Formula	Symmetry	Case	Theory	Remark	Result
CsAuO2	C2/m	-	HSE06	-	volume 21.1 Å³ per atom
ordered Cd0.25Zn0.75Se	P-4m2	+0.75% biaxial strain in the (110) plane	Stillinger-Weber (force field)	-	volume 24.1 Å³ per atom
HfZr2C2N	P-3m1	-	LDA (VWN)	-	density of states within about 0.2 eV of the Fermi level 0.178 states/eV per atom
Cu3KO2	P-3m1	-	PBEsol	-	elastic constant C13 9.31 GPa; elastic constant C33 19.67 GPa; elastic constant C44 4.20 GPa; Poisson's ratio (Hill average) 0.355; longitudinal speed of sound in a polycrystal 2.672 km/s; transverse speed of sound in a polycrystal 1.268 km/s
MoZrS4	Pm	-	rVV10	without LO-TO splitting	highest zone-center phonon 368 cm⁻¹
Pt2MgCaO6	R3	-	MACE-MPA-0+D3(BJ) (machine-learned potential)	without LO-TO splitting	highest zone-center phonon 588 cm⁻¹
In2Ti6O	P4/mmm	-	MACE-MPA-0 (machine-learned potential)	-	bulk modulus 125 GPa
CdLiCsF6	P312	-	PET-MAD-S 1.6 (machine-learned potential)	-	volume 18.2 Å³ per atom
WY2N4	Fddd	on the lattice of La2WN4	PBEsol	-	calculated band gap 1.19 eV
PbCuSeTe	Pmn21	-	rVV10	-	lowest optical phonon at the zone centre (negative if imaginary) 19.43 cm⁻¹
YAl3O6	R3	+0.75% uniaxial strain along [0001]	PET-OMAD-S (machine-learned potential)	-	energy relative to the unstrained cell 0.514 meV/atom; uniaxial stress, positive in tension 2.283 GPa
In2S2BrI	Cm	-	r2SCAN+D3(BJ)	doubtful	hole mass (harmonic mean over directions) 0.803 m_e
ordered Co4Sn0.5Ge0.5	C2/m	-	rVV10	doubtful: it includes the strain energy of another functional's geometry	formation energy 0.19 eV per atom
Cd2Al2Se5	P-3m1	-	SevenNet-l3i5+D3(BJ) (machine-learned potential)	-	lowest optical phonon at the zone centre (negative if imaginary) 34.70 cm⁻¹
HgCaF4	P4/mmm	-	HSE06	doubtful: it includes the strain energy of another functional's geometry	energy of mixing from CaF2 and HgF2 in the Fm-3m structure -0.085 meV/atom
InAg2Ca	Fm-3m	at 4.5 GPa	PBEsol	-	lowest optical phonon at the zone centre (negative if imaginary) 84.56 cm⁻¹